Computed values

We ran strained cells' levels (r²SCAN, without spin-orbit coupling) on copper antimony ditelluride (P3m1) and found that its DP constant for holes is 2.9 eV.
We ran r²SCAN on ScZrN2 (P4/mmm) and found that its line resistivity at 8 nm linewidth and 300 K (square cross-section, r2SCAN) is 19.8 micro-ohm cm.
When InGaHf2N2Cl2 (P-3) is calculated with r²SCAN, the density is 6.77 g/cc, the energy above the convex hull of competing phases is 50 meV/atom, the atomization energy per atom is 5.31 eV/atom and the electronic density of states at the Fermi level N(E_F) is 0.15 per eV per atom.
When Ba4Re6O19 (I23) is calculated with r²SCAN, the shear modulus G is 50 GPa and the Young's modulus E is 133 GPa.